Relaxed structures from a DFT study of a Ge vacancy near the interface of SiO2 on Ge(001)

They can include metastable forms and reference structures, such as a clean host or a free molecule. Learned potentials proposed many of the starting structures, and made any amorphous part.

A periodic cell (Ge191H8O142Si60, charge -2), relaxed in HSE06:
401
Lattice="11.3532 11.3532 0 -11.3532 11.3532 0 -0.0758 -0.4005 28.642" pbc="T T T"
O -0.017 5.686 0.381
O -5.718 11.179 0.371
O 5.641 11.194 0.38
O -0.011 17.019 0.37
Ge -1.498 10.094 0.621
Ge 9.848 10.079 0.651
Ge -4.427 6.871 0.805
Ge -4.433 18.226 0.803
Ge -1.07 4.366 0.894
Ge -1.082 15.708 0.875
Ge 6.702 12.449 1.026
Ge -4.68 12.456 1.01
Ge 3.657 3.665 1.055
Ge 1.149 6.773 1.139
Ge -6.848 10.017 1.057
Ge 4.528 10.028 1.09
Ge -9.35 13.18 1.116
Ge 2.016 13.185 1.124
Ge 3.668 15.022 1.064
Ge 1.142 18.106 1.151
Ge -2.916 16.819 2.149
Ge -2.913 5.465 2.154
Ge -0.175 8.557 2.156
Ge -2.911 11.256 2.239
Ge -0.176 19.896 2.171
Ge 0.057 2.716 2.309
Ge -5.71 8.308 2.339
Ge 8.446 11.248 2.27
Ge 0.055 14.063 2.301
Ge 2.726 5.449 2.427
Ge 5.662 8.316 2.36
Ge -8.502 11.267 2.38
Ge 2.858 11.271 2.39
Ge -5.888 14.056 2.377
Ge 5.482 14.057 2.374
Ge 2.726 16.79 2.445
Ge -1.534 7.009 3.587
Ge -1.541 18.355 3.598
Ge 4.188 6.918 3.734
Ge -4.249 9.757 3.711
Ge 1.331 9.816 3.656
Ge 7.109 9.758 3.739
Ge -1.462 12.649 3.654
Ge 9.895 12.658 3.661
Ge -4.324 15.455 3.653
Ge 7.039 15.455 3.659
Ge 4.191 18.269 3.738
Ge 1.33 21.169 3.658
Ge 1.327 4.103 3.883
Ge -7.132 12.6 3.89
Ge 4.234 12.602 3.89
Ge 1.328 15.435 3.893
Ge -0.133 5.603 5.12
Ge -2.871 8.343 5.149
Ge 2.737 8.37 5.099
Ge -0.058 11.219 5.114
Ge -2.899 14.047 5.091
Ge 8.461 14.052 5.102
Ge -5.719 16.865 5.129
Ge -0.133 16.943 5.116
Ge 5.648 16.865 5.133
Ge 2.741 19.725 5.096
Ge -0.059 22.58 5.112
Ge -5.679 11.153 5.18
Ge 5.67 11.157 5.198
Ge -8.582 14.029 5.249
Ge -2.875 19.694 5.163
Ge 2.785 14.011 5.266
Ge -1.508 4.144 6.54
Ge -7.17 9.755 6.542
Ge -1.52 15.495 6.531
Ge 1.334 18.31 6.54
Ge -1.455 21.138 6.549
Ge -4.302 6.93 6.564
Ge 1.334 6.959 6.558
Ge -1.445 9.769 6.552
Ge 4.173 9.754 6.55
Ge -10.021 12.607 6.598
Ge -4.278 12.612 6.558
Ge 1.337 12.586 6.611
Ge 7.079 12.618 6.565
Ge -7.131 15.463 6.59
Ge 4.242 15.459 6.595
Ge -4.329 18.29 6.56
Ge -0.086 14.065 7.947
Ge -0.08 2.719 7.963
Ge -2.894 5.521 8.016
Ge 2.769 5.528 7.977
Ge -5.75 8.336 7.956
Ge 5.58 8.337 7.971
Ge -0.053 8.359 8.024
Ge 2.76 11.147 8.014
Ge -8.583 11.178 7.976
Ge -2.871 11.184 7.967
Ge 8.47 11.194 7.981
Ge -5.718 14.021 7.987
Ge 5.665 14.033 8.012
Ge -2.926 16.874 7.989
Ge 2.777 16.881 7.956
Ge -0.061 19.716 7.986
Ge 1.369 4.087 9.408
Ge 4.177 6.933 9.416
Ge -4.326 9.763 9.357
Ge 7.007 9.769 9.366
Ge -7.159 12.596 9.389
Ge -1.479 12.636 9.365
Ge 4.202 12.597 9.38
Ge 9.872 12.643 9.377
Ge -4.324 15.452 9.415
Ge 1.354 15.457 9.373
Ge -1.503 18.3 9.4
Ge 4.197 18.28 9.387
Ge 1.356 21.122 9.4
Ge -1.456 6.912 9.457
Ge 1.361 9.737 9.485
Ge 7.082 15.448 9.463
Ge 5.588 5.504 10.823
Ge -2.926 8.358 10.807
Ge 8.397 8.36 10.812
Ge -5.732 11.169 10.792
Ge -0.081 11.239 10.808
Ge 5.595 11.17 10.81
Ge 11.271 11.216 10.771
Ge -8.577 13.997 10.833
Ge -2.901 14.011 10.802
Ge 2.775 14.015 10.787
Ge -0.07 16.867 10.797
Ge 5.617 16.874 10.829
Ge 2.79 19.706 10.793
Ge -2.828 2.674 10.89
Ge -0.008 5.484 10.89
Ge 2.774 8.286 10.915
Ge -7.144 9.751 12.218
Ge -1.535 9.83 12.188
Ge 9.798 9.852 12.171
Ge -9.992 12.525 12.231
Ge -4.331 12.595 12.204
Ge 1.363 12.62 12.243
Ge 7.033 12.584 12.206
Ge -7.12 15.389 12.241
Ge -1.48 15.422 12.209
Ge 4.196 15.422 12.206
Ge 1.349 18.313 12.184
Ge -4.326 6.944 12.266
Ge 6.985 6.941 12.25
Ge 4.196 9.76 12.274
Ge -1.324 4.004 12.363
Ge 1.428 6.81 12.4
Ge -0.078 8.434 13.526
Ge -0.098 19.811 13.506
Ge -2.865 5.475 13.595
Ge 5.619 13.976 13.62
Ge -2.964 16.789 13.589
Ge 2.772 16.859 13.573
Ge 5.536 8.31 13.728
Ge -5.768 8.381 13.705
Ge -8.515 11.177 13.654
Ge -2.978 11.196 13.672
Ge 2.731 11.162 13.681
Ge 8.387 11.206 13.705
Ge -5.727 13.95 13.664
Ge -0.067 14.013 13.667
Ge 0.109 2.521 13.847
Ge 2.93 5.33 13.852
Ge -1.494 18.294 14.804
Ge -1.551 7.067 14.882
Ge -4.296 4.058 14.992
Ge -9.989 9.758 15.028
Ge 1.301 15.541 15.048
Ge 1.335 9.714 15.107
Ge 6.97 9.739 15.112
Ge -1.519 12.598 15.072
Ge 4.152 12.598 15.06
Ge -7.53 12.95 15.053
Ge -4.427 15.482 15.079
Ge 4.101 18.306 15.057
Ge -4.54 9.944 15.167
Ge 9.812 12.601 15.165
Ge 4.321 6.793 15.255
Ge 1.824 3.585 15.436
O 0.497 4.692 15.948
Ge 0.337 17.515 16.175
Ge 0.262 6.386 16.345
Ge 2.322 7.826 16.308
Ge -2.822 8.578 16.275
Ge 3.001 14.344 16.316
Ge -2.582 14.401 16.289
Ge 5.432 16.665 16.29
Ge 2.194 19.2 16.302
Ge -2.661 19.806 16.292
Ge -2.599 3.069 16.437
Ge 11.028 10.886 16.427
H -1.451 15.432 16.433
Ge -0.38 10.893 16.451
Ge 5.543 11.196 16.502
Ge -6.095 11.499 16.487
H -1.531 4.134 16.626
O -1.305 20.818 16.731
O -1.493 9.582 16.832
O 4.196 15.534 16.832
Ge -5.995 16.405 16.802
O 2.185 2.988 17.173
O -4.926 12.518 17.346
O 6.661 12.261 17.363
O -0.522 17.391 17.737
O -5.071 5.751 17.793
O -3.277 7.731 17.756
H 2.513 8.24 17.772
O 4.603 10.415 17.807
O -6.898 10.582 17.821
O -4.606 17.138 17.768
H 2.494 19.52 17.767
O 2.416 13.77 17.893
O -3.077 19.264 17.905
O -0.514 6.369 17.953
O -5.848 8.189 18.022
O -2.821 13.874 17.984
O -0.06 -0.059 18.139
O -0.084 11.365 18.144
O 8.237 14.13 18.115
O 5.655 8.061 18.249
Si -4.631 7.178 18.412
Si 6.993 7.168 18.521
Si -4.236 13.351 18.539
Si 6.978 13.254 18.595
Si 2.263 3.581 18.665
O 1.566 5.032 18.687
Si -6.295 9.499 18.855
O 1.159 15.863 18.878
Si 5.131 9.405 18.959
O 5.697 14.152 18.964
O -5.112 14.618 18.985
O 3.763 3.791 19.225
Si 0.281 5.825 19.236
O 8.889 10.563 19.221
Si 2.235 14.715 19.184
Si 0.053 16.987 19.18
O -2.419 10.62 19.316
Si 10.482 10.778 19.436
Si -0.824 10.841 19.48
O -4.979 10.041 19.596
O 3.582 15.496 19.613
O 1.594 2.66 19.849
O 6.353 10.035 19.789
O -4.109 12.481 19.89
O 0.718 18.297 19.868
O -4.423 7.145 20.035
O -7.347 9.011 19.97
O 3.964 9.021 19.994
O -0.263 9.418 19.981
O 7.306 12.465 19.962
Si -6.195 15.203 19.992
O -0.338 20.714 19.987
O -0.668 4.877 20.129
O 0.865 7.073 20.07
O 7.281 7.108 20.143
Si -3.77 10.931 20.129
Si 5.021 15.013 20.127
O -1.111 16.389 20.113
Si 7.634 10.905 20.173
O 5.495 5.366 20.418
O 1.788 13.795 20.442
O -0.692 0.565 20.561
O 5.866 16.282 20.551
O -0.543 11.913 20.653
Si 0.448 19.594 20.791
Si 0.496 8.385 20.909
Si -4.438 5.959 21.138
O -1.947 2.841 21.227
O -2.99 5.283 21.21
O -1.907 14.077 21.186
Si -4.562 17.315 21.173
Si -1.647 4.431 21.317
Si -7.978 8.431 21.323
Si -1.897 15.685 21.321
O -3.416 16.192 21.326
O 1.832 20.249 21.317
Si 1.641 3.017 21.434
Si 3.39 8.529 21.408
O -6.191 14.439 21.416
O 3.365 18.152 21.399
O 1.762 4.652 21.544
O 3.384 6.911 21.527
O 1.86 9.043 21.489
O 4.825 14.196 21.512
Si -0.986 1.625 21.719
O -3.593 10.662 21.709
O 7.963 10.666 21.733
Si -0.992 12.904 21.824
O 1.651 15.956 21.854
Si 1.593 14.313 21.962
O -0.313 19.066 22.128
O 0.389 2.328 22.162
O -0.353 7.861 22.194
O -8.476 13.793 22.295
Si 2.646 5.742 22.373
Si 2.676 17.096 22.429
O 0.271 13.615 22.529
O -4.884 6.388 22.648
O -7.192 9.039 22.6
O 4.256 9.176 22.612
O 6.397 6.435 22.686
Si -7.159 14.634 22.695
O -1.133 16.023 22.713
O -0.937 4.709 22.756
Si 4.177 14.649 22.924
O -1.761 12.063 22.973
O 9.715 12.181 22.976
O 2.751 13.891 23.001
O 3.794 4.817 23.058
Si -3.242 11.444 23.075
Si 8.261 11.488 23.091
O 3.889 16.241 23.09
O -4.25 12.681 23.329
O 7.203 12.688 23.318
O 1.671 6.516 23.409
O -6.523 11.455 23.499
O 4.844 11.615 23.524
O 1.801 17.999 23.451
Si 0.349 7.445 23.598
Si 0.376 18.778 23.568
Si -7.011 9.976 23.901
Si 4.402 10.116 23.913
O -6.423 14.032 23.981
O -3.007 5.36 24.121
Si -5.641 12.639 24.14
O 5.167 14.171 24.085
Si -1.415 5.208 24.208
Si -4.279 6.331 24.156
Si 5.838 12.708 24.166
Si -1.477 16.547 24.191
O -3.053 16.807 24.172
Si -4.329 17.765 24.185
O 0.714 8.842 24.298
O -3.416 10.396 24.29
O 8.09 10.448 24.315
O 0.615 20.207 24.266
O -0.694 6.621 24.51
O -3.799 7.82 24.523
O 7.532 7.899 24.515
O -0.626 17.89 24.464
O -8.436 10.163 24.62
O 2.971 10.241 24.632
O -5.854 9.381 24.876
O 5.58 9.557 24.882
Si -4.248 9.261 25.077
Si 7.175 9.358 25.083
Si -9.716 9.496 25.32
Si 1.718 9.526 25.333
O -1.112 4.183 25.425
O -5.198 5.752 25.381
O 6.112 5.843 25.42
O -1.192 15.504 25.397
O -5.348 12.428 25.722
O 6.128 12.421 25.736
O -3.111 13.812 26.049
O 8.321 13.829 26.061
O -10.536 10.578 26.209
O 0.862 10.586 26.212
O 2.319 8.352 26.265
O 2.204 19.663 26.262
Si -2.134 3.718 26.592
H -1.757 7.844 26.638
O -3.808 9.332 26.641
O 7.604 9.396 26.65
Si -2.202 15.047 26.581
H -1.723 19.227 26.645
Si -4.559 13.449 26.698
Si 6.896 13.434 26.737
O -5.406 14.847 26.749
Si -4.802 5.002 26.782
O 6.031 14.818 26.834
Si -4.856 16.375 26.784
O -3.173 4.942 26.937
O -3.231 16.273 26.941
Si -2.714 8.52 27.536
Si 8.654 8.528 27.542
Si -10.534 10.847 27.809
Si 0.854 10.856 27.81
O -1.409 3.248 27.945
Si 2.48 8.34 27.863
O -1.453 14.593 27.928
Si 2.439 19.686 27.852
O 5.907 5.725 28.125
O -5.406 5.761 28.083
O -9.681 12.187 28.087
O 1.701 12.199 28.091
O -7.412 8.769 28.22
O 7.187 12.807 28.177
O -4.278 12.854 28.154
H 3.929 3.607 28.255
O 3.979 8.736 28.278
H 3.933 14.974 28.264
O 2.039 6.901 28.396
O 2.055 18.248 28.431
O -9.884 9.497 28.48
O 1.51 9.51 28.481
O -0.574 11.008 28.541
O -3.42 18.837 28.512
O -3.384 7.521 28.592
O 10.75 11 28.552

A periodic cell (Ge191H8O142Si60, charge -3, net moment 1 μB), relaxed in HSE06:
401
Lattice="11.3532 11.3532 0 -11.3532 11.3532 0 -0.0758 -0.4005 28.642" pbc="T T T"
O -0.019 5.702 0.372
O -5.716 11.209 0.374
O 5.635 11.215 0.363
O -0.016 17.046 0.374
Ge -1.512 10.109 0.64
Ge 9.836 10.103 0.654
Ge -4.42 6.866 0.793
Ge -4.416 18.223 0.795
Ge -1.072 4.379 0.884
Ge -1.073 15.727 0.889
Ge 3.652 3.676 1.047
Ge 4.51 10.043 1.044
Ge 6.691 12.463 1.036
Ge 3.653 15.034 1.047
Ge 1.144 6.786 1.141
Ge -6.845 10.04 1.052
Ge -4.662 12.457 1.05
Ge -9.356 13.189 1.102
Ge 1.999 13.194 1.101
Ge 1.141 18.131 1.152
Ge -2.919 5.466 2.154
Ge -0.18 8.571 2.159
Ge -2.917 16.823 2.157
Ge -0.181 19.919 2.166
Ge 0.053 2.729 2.3
Ge -5.704 8.323 2.321
Ge 5.65 8.33 2.317
Ge -2.911 11.259 2.274
Ge 8.438 11.268 2.274
Ge 0.054 14.078 2.304
Ge 2.721 5.458 2.424
Ge -8.505 11.283 2.374
Ge 2.849 11.284 2.368
Ge -5.891 14.073 2.374
Ge 5.464 14.075 2.368
Ge 2.721 16.807 2.434
Ge -1.544 7.022 3.584
Ge 1.326 9.836 3.65
Ge -1.544 18.373 3.59
Ge 4.189 6.937 3.715
Ge -4.26 9.763 3.722
Ge 7.092 9.768 3.719
Ge -1.463 12.673 3.663
Ge 9.89 12.677 3.661
Ge -4.329 15.467 3.658
Ge 7.025 15.465 3.658
Ge 4.187 18.288 3.722
Ge 1.325 21.187 3.655
Ge 1.322 4.114 3.879
Ge -7.138 12.618 3.885
Ge 4.218 12.618 3.878
Ge 1.322 15.461 3.884
Ge -0.138 5.618 5.113
Ge -2.879 8.354 5.149
Ge 2.737 8.39 5.085
Ge -0.062 11.241 5.111
Ge 11.291 11.246 5.111
Ge -2.905 14.065 5.099
Ge 8.451 14.068 5.099
Ge -5.723 16.886 5.123
Ge 5.635 16.885 5.125
Ge -0.137 16.968 5.115
Ge -2.883 19.712 5.146
Ge 2.74 19.744 5.09
Ge -5.688 11.171 5.183
Ge 5.664 11.174 5.18
Ge -8.586 14.044 5.247
Ge 2.771 14.038 5.248
Ge -1.519 4.165 6.532
Ge 1.329 6.983 6.543
Ge 7.028 6.956 6.55
Ge -7.183 9.778 6.545
Ge -1.464 9.8 6.543
Ge 4.172 9.775 6.538
Ge -1.522 15.518 6.531
Ge 1.327 18.337 6.542
Ge -1.463 21.153 6.538
Ge 1.33 1.272 6.597
Ge -4.324 6.955 6.556
Ge -4.289 12.634 6.562
Ge 1.327 12.623 6.598
Ge 7.071 12.63 6.559
Ge -7.134 15.482 6.583
Ge 4.219 15.482 6.582
Ge -0.087 2.741 7.952
Ge -2.919 5.545 7.993
Ge 2.762 5.55 7.962
Ge -5.758 8.365 7.958
Ge -0.066 8.391 7.997
Ge 5.588 8.359 7.955
Ge -8.588 11.204 7.985
Ge -2.888 11.206 7.975
Ge 2.758 11.19 7.981
Ge 8.475 11.211 7.975
Ge -5.729 14.042 7.993
Ge 5.635 14.046 7.987
Ge -0.096 14.086 7.952
Ge -2.926 16.898 7.988
Ge 2.77 16.911 7.96
Ge -0.061 19.753 7.993
Ge 1.365 4.108 9.392
Ge 4.191 6.948 9.389
Ge -1.495 6.962 9.416
Ge -4.359 9.806 9.374
Ge 1.345 9.801 9.43
Ge 7.011 9.786 9.36
Ge -7.165 12.618 9.406
Ge 4.192 12.612 9.384
Ge -1.498 12.663 9.373
Ge 9.887 12.652 9.372
Ge -4.32 15.475 9.41
Ge 1.349 15.478 9.377
Ge 7.037 15.472 9.418
Ge -1.497 18.319 9.399
Ge 4.18 18.323 9.391
Ge 1.347 21.163 9.421
Ge -0.041 -0.064 10.824
Ge 2.764 2.675 10.835
Ge -0.052 5.528 10.814
Ge 5.582 5.51 10.821
Ge -8.547 8.419 10.814
Ge -2.949 8.395 10.803
Ge 2.778 8.362 10.809
Ge 8.416 8.393 10.81
Ge -5.759 11.194 10.842
Ge 5.6 11.184 10.812
Ge -0.098 11.257 10.805
Ge -2.932 14.021 10.82
Ge 2.765 14.03 10.798
Ge 8.472 14.038 10.806
Ge -0.06 16.894 10.808
Ge 5.601 16.899 10.809
Ge -1.437 4.062 12.233
Ge 1.383 6.943 12.226
Ge -4.378 6.997 12.249
Ge 6.995 6.958 12.224
Ge -1.576 9.88 12.199
Ge 9.826 9.879 12.17
Ge 7.046 12.601 12.196
Ge -7.085 15.366 12.248
Ge -1.477 15.432 12.197
Ge 4.197 15.443 12.202
Ge 1.371 18.351 12.175
Ge 4.18 9.77 12.255
Ge -7.251 9.877 12.309
Ge -9.903 12.551 12.331
Ge 1.341 12.633 12.252
Ge -4.408 12.681 12.259
Ge -2.909 5.513 13.542
Ge -0.091 8.46 13.493
Ge -0.043 19.866 13.511
Ge 2.816 5.45 13.588
Ge 5.637 13.997 13.609
Ge -2.931 16.835 13.569
Ge 2.783 16.89 13.571
Ge -0.003 2.659 13.693
Ge 5.561 8.341 13.707
Ge -5.791 8.45 13.686
Ge -3.039 11.226 13.69
Ge 2.722 11.164 13.679
Ge 8.414 11.23 13.703
Ge -0.088 14.027 13.694
Ge -5.991 13.761 13.835
Ge -8.289 11.476 13.953
Ge -1.461 6.976 14.837
Ge -1.435 18.33 14.771
Ge -4.335 15.318 14.883
Ge -4.282 4.083 14.99
Ge -9.917 9.829 15.015
Ge 4.161 12.609 15.031
Ge 1.307 15.57 15.036
Ge -1.464 1.257 15.138
Ge 1.488 4.038 15.117
Ge 4.15 6.874 15.102
Ge -7.233 6.982 15.054
Ge 1.314 9.713 15.103
Ge 6.974 9.77 15.12
Ge -1.544 12.6 15.108
Ge -4.573 9.963 15.212
Ge 0.401 6.063 16.15
Ge -2.78 8.526 16.201
Ge 0.37 17.547 16.18
Ge -2.642 19.805 16.244
Ge 2.229 7.79 16.306
Ge -7.944 14.007 16.296
Ge -2.596 14.411 16.346
Ge 3.018 14.36 16.275
Ge -5.817 16.577 16.333
Ge 5.441 16.682 16.301
Ge 2.211 19.243 16.296
Ge -2.556 3.047 16.381
H -1.484 4.13 16.543
Ge -0.393 10.887 16.47
Ge 5.533 11.229 16.515
H -1.49 15.466 16.493
Ge -0.293 22.218 16.47
Ge -6.301 11.616 16.582
O -1.492 9.563 16.806
O 4.221 15.522 16.844
O -1.439 20.929 16.826
O 4.297 4.114 16.909
O 6.614 12.339 17.367
O -4.894 12.398 17.434
O -0.437 6.022 17.742
O -3.162 7.631 17.683
O -5.045 5.751 17.799
H 2.509 8.143 17.769
O 4.607 10.43 17.829
O 2.429 13.711 17.829
O -4.869 17.039 17.785
O -0.477 17.406 17.752
O -3.082 19.017 17.754
H 2.521 19.513 17.77
O -6.917 10.541 17.946
O -8.825 13.652 17.857
O -2.963 14.025 18.045
O -2.997 2.728 18.083
O 5.711 8.09 18.146
O -5.684 8.218 18.089
O -0.048 -0.037 18.187
O -0.114 11.32 18.183
Si 6.951 7.079 18.444
Si -4.504 7.15 18.409
Si -4.302 13.316 18.603
Si 7.048 13.294 18.593
O 1.372 4.542 18.723
O 1.233 15.845 18.794
Si 5.18 9.388 18.929
Si -6.249 9.476 18.932
O 5.878 14.316 19
Si 2.29 3.271 19.093
Si 0.22 5.582 19.137
O -5.351 14.43 19.087
Si 2.235 14.639 19.127
Si 0.135 16.958 19.165
O 8.965 10.573 19.337
O -2.429 10.51 19.364
Si -0.831 10.724 19.505
Si 10.568 10.75 19.506
O 3.583 15.343 19.635
O 3.618 3.905 19.738
O 6.412 10.016 19.74
O -5.012 10.068 19.769
O 0.845 6.886 19.878
O -0.262 9.267 19.902
O 7.318 12.462 19.947
O 0.815 18.24 19.89
O -0.267 20.635 19.934
O -4.17 7.072 20.018
O -7.287 8.86 20.005
O 4.075 8.901 19.988
O -3.992 12.479 19.952
O -0.859 4.877 20.1
Si 5.073 15.086 20.137
O -0.987 16.319 20.121
O -4.059 18.386 20.053
Si -3.74 10.916 20.203
Si 7.652 10.91 20.193
Si -6.223 15.136 20.202
O 1.601 2.454 20.319
O 1.695 13.744 20.365
O 5.648 16.518 20.517
O -5.761 16.631 20.527
O -0.512 0.424 20.729
O -0.546 11.749 20.729
Si 0.524 8.193 20.765
Si 0.511 19.546 20.788
Si -4.446 5.922 21.126
O -1.811 2.672 21.236
O -3.197 4.915 21.239
O -1.799 14.023 21.199
Si -4.455 17.28 21.171
Si -1.726 4.286 21.308
O 1.88 8.891 21.318
Si -1.783 15.631 21.329
O -3.286 16.183 21.321
O 1.872 20.22 21.35
Si -7.942 8.386 21.377
Si 3.417 8.412 21.366
O 3.389 6.793 21.519
O 5.042 14.286 21.549
O 3.378 18.115 21.507
O -6.16 14.383 21.639
O -3.52 10.66 21.782
O 7.88 10.652 21.767
Si -0.899 1.485 21.868
Si 1.635 2.929 21.858
O 1.698 4.573 21.855
Si -0.931 12.821 21.856
Si 1.632 14.24 21.903
O 1.692 15.885 21.851
O -0.262 7.686 22.099
O -0.281 19.027 22.115
O 0.381 2.196 22.546
Si 2.684 5.705 22.498
O 0.356 13.514 22.541
Si 2.675 17.032 22.486
O -4.835 6.419 22.634
O -7.164 9.06 22.63
O 4.201 9.099 22.608
O -1.013 4.646 22.723
O 6.519 6.453 22.671
O -8.448 13.795 22.715
O -1.043 15.974 22.736
O 2.86 13.779 22.833
Si -7.092 14.641 22.93
Si 4.24 14.613 22.914
Si -3.189 11.439 23.149
Si 8.209 11.428 23.14
O 9.69 12.046 23.06
O -1.709 12.062 23.056
O 3.87 4.844 23.199
O 3.877 16.177 23.168
O -4.2 12.672 23.408
O 7.195 12.661 23.379
O 1.779 6.588 23.51
O 1.768 17.908 23.501
Si 0.383 7.421 23.564
O -6.496 11.489 23.578
O 4.874 11.514 23.56
Si 0.378 18.75 23.572
Si -6.994 9.998 23.931
Si 4.371 10.025 23.918
O -3.007 5.371 24.135
O 5.127 14.086 24.133
Si -1.422 5.178 24.182
Si -4.273 6.343 24.157
O 0.645 8.862 24.234
Si -5.572 12.628 24.247
Si 5.823 12.639 24.216
O -6.301 14.061 24.193
Si -1.434 16.512 24.198
O -3.016 16.726 24.163
Si -4.277 17.702 24.194
O 0.641 20.187 24.248
O 7.998 10.379 24.348
O -3.379 10.389 24.361
O -0.659 6.575 24.455
O -0.657 17.9 24.468
O -3.798 7.824 24.552
O 7.557 7.823 24.607
O -8.431 10.176 24.631
O 2.932 10.197 24.616
O -5.845 9.391 24.91
O 5.52 9.416 24.895
Si -4.243 9.26 25.121
Si 7.118 9.277 25.13
Si -9.714 9.494 25.314
Si 1.648 9.516 25.3
O -1.118 4.159 25.405
O -5.206 5.746 25.365
O -1.13 15.489 25.416
O -5.215 17.095 25.392
O -5.259 12.359 25.817
O 6.118 12.377 25.791
O -3.051 13.792 26.076
O 8.315 13.811 26.064
O 2.215 8.333 26.244
O -10.548 10.571 26.195
O 0.816 10.592 26.185
O 2.207 19.666 26.26
Si -2.138 3.706 26.58
H -1.715 7.905 26.637
Si -2.149 15.038 26.594
H -1.715 19.299 26.629
O -3.825 9.309 26.691
O 7.53 9.356 26.701
Si -4.806 4.997 26.767
Si -4.475 13.411 26.766
Si 6.891 13.427 26.752
O -5.338 14.798 26.835
O 6.025 14.812 26.821
Si -4.815 16.335 26.789
O -3.178 4.928 26.917
O -3.187 16.261 26.936
Si -2.697 8.516 27.558
Si 8.649 8.535 27.556
Si 2.441 8.359 27.836
Si -10.544 10.854 27.795
Si 0.813 10.867 27.785
Si 2.441 19.703 27.85
O -1.403 3.256 27.933
O -1.407 14.594 27.945
O 5.939 5.738 28.094
O -5.405 5.762 28.068
O -9.69 12.194 28.071
O 1.667 12.206 28.068
H 3.922 3.625 28.248
O -7.412 8.8 28.21
O 3.942 8.8 28.204
O -4.155 12.83 28.219
O 7.198 12.838 28.204
H 3.924 14.989 28.25
O 2.054 6.922 28.414
O 2.065 18.266 28.435
O -9.891 9.508 28.471
O 1.466 9.52 28.459
O -0.611 11.021 28.523
O 10.739 11.012 28.534
O -3.34 18.788 28.526
O -3.322 7.446 28.57
